Compound, Symmetry, System, measured, Method, Calculated E_gap [eV]
tetragonal zinc indium sulfide Zn5In2S8, I-4m2, +1.6% uniaxial strain along [110], unstrained Zn5In2S8 (hexagonal): band gap 2.84 eV, PBEsol0, 3.14
trigonal In4Al2P5As, P3m1, -, -, HSE06, 1.57
rhombohedral Rb3KIn4P4H4, R3m, -, -, HSE06, 2.15
orthorhombic indium yttrium sulfide InYS2, Cmme, -, -, OFR2, 0.00
trigonal niobium titanium oxide NbTi2O6, P312, -, -, r2SCAN, 0.00
tetragonal intermetallic VCu, P4/mmm, on the lattice of VNi, -, HISS, 0.00
monoclinic ZrMo2Se4Te2, Cm, -, -, r²SCAN+rVV10, 0.00
monoclinic HgPbZn2S3Se, Cm, on the lattice of CdHgZn2S3Se, -, TASK, 1.14